{"compound": "a-InGaZnO₄ obtained at a quenching rate of 270 K ps⁻¹", "system": "Zn atom (bonded to 4 O at 1.89 to 2.08 Å), pristine, quenched model 6", "method": "r2SCAN", "remark": "such values missed their lab check; a learned potential made the glass; the sign means little, as η is near 1", "⁶⁷Zn quadrupole coupling C_Q (eQV_zz/h) [MHz]": 34.2, "EFG asymmetry parameter η": 0.98}
{"compound": "amorphous In-Zn mixed oxide with a molar In-to-Zn ratio of 1:3", "system": "Zn atom (bonded to 4 O at 1.89 to 2.19 Å), pristine, quenched model 2", "method": "HSE06 on r²SCAN geometries", "remark": "such values missed their lab check; a learned potential made the glass", "⁶⁷Zn quadrupole coupling C_Q (eQV_zz/h) [MHz]": 29.0}